## Ge4Se3S in P-1
r2SCAN+rVV10 results
shear modulus: 21 GPa
Young's modulus: 51 GPa

## Y2CdGe2 in P4/mbm
r2SCAN meta-GGA results
shear modulus: 53 GPa
Young's modulus: 130 GPa

## CoHF3 in P21/c
r2SCAN+U results
shear modulus: 21 GPa
Young's modulus: 55 GPa

## Ba3Ga2O6 in I4/mmm
r2SCAN meta-GGA results
shear modulus: 49 GPa
Young's modulus: 128 GPa

## V7Mo in R-3m
r2SCAN meta-GGA results
shear modulus: 30 GPa
Young's modulus: 85 GPa

## LiWRu2 in Fm-3m
r2SCAN meta-GGA results
shear modulus: 92 GPa
Young's modulus: 244 GPa

## CeIrGe in Pnma
r2SCAN meta-GGA results
shear modulus: 40 GPa
Young's modulus: 108 GPa

## Ni3In2S2 in R-3m
r2SCAN meta-GGA results
shear modulus: 40 GPa
Young's modulus: 105 GPa

## NiIrSi in F-43m
r2SCAN meta-GGA results
shear modulus: 87 GPa
Young's modulus: 233 GPa

## NdGaTe2 in P21/m
r2SCAN meta-GGA results
shear modulus: 34 GPa
Young's modulus: 83 GPa

## Fe48CuSn15 in Fmm2
r2SCAN meta-GGA results
shear modulus: 51 GPa
Young's modulus: 133 GPa

## pyrite-type platinum diphosphide in Pa-3
r2SCAN+rVV10 results
shear modulus: 135 GPa
Young's modulus: 329 GPa

## Na3AgS2 in Ibam
r2SCAN meta-GGA results
shear modulus: 15 GPa
Young's modulus: 39 GPa

## Li2GeOS2 in Cmc21
r2SCAN meta-GGA results
shear modulus: 20 GPa
Young's modulus: 51 GPa

## Nb5Ga in Cmmm
r2SCAN meta-GGA results
shear modulus: 54 GPa
Young's modulus: 147 GPa

## GdMg2Ir in Cmcm
r2SCAN meta-GGA results
shear modulus: 34 GPa
Young's modulus: 88 GPa

## GaAlSe3 in Cc
r2SCAN meta-GGA results
shear modulus: 23 GPa
Young's modulus: 57 GPa

## Be8PbSi8Sb15 in C2
DFT (PBEsol) results
shear modulus: 34 GPa
Young's modulus: 87 GPa

## Mg7NiO8 in P4/mmm
r2SCAN+U results
shear modulus: 132 GPa
Young's modulus: 315 GPa

## Ta3W in Immm
r2SCAN meta-GGA results
shear modulus: 80 GPa
Young's modulus: 215 GPa

## C49 zirconium disilicide
DFT (PBEsol) results
shear modulus: 103 GPa
Young's modulus: 247 GPa
experimental value: Young's modulus 259.97 GPa

## MgGe2O5 in P-1
r2SCAN+rVV10 results
shear modulus: 93 GPa
Young's modulus: 235 GPa

## α-strontium phosphate in R-3m
r2SCAN meta-GGA results
shear modulus: 49 GPa
Young's modulus: 127 GPa

## Ba2PbO3 in P21/c
r2SCAN meta-GGA results
shear modulus: 24 GPa
Young's modulus: 62 GPa